{"formula": "C₁₀H₈N₆", "sg": "P2₁/c", "case": "sheared by +2.25% between the [100] and [010] axes", "xc": "rVV10", "effective mass of electrons [mₑ]": 3.25}
{"formula": "ZnTa₂O₆", "sg": "C2", "case": "under biaxial strain of -1.2% in the (001) plane", "xc": "GGA-PBEsol", "effective mass of electrons [mₑ]": 0.97}
{"formula": "LaCuOS", "sg": "P4/nmm", "case": "lattice fixed to that of LaCuOSe", "xc": "PBEsol+U", "effective mass of electrons [mₑ]": 0.43}
{"formula": "C₄H₁₀S", "sg": "P1", "xc": "rVV10", "effective mass of electrons [mₑ]": 1.02}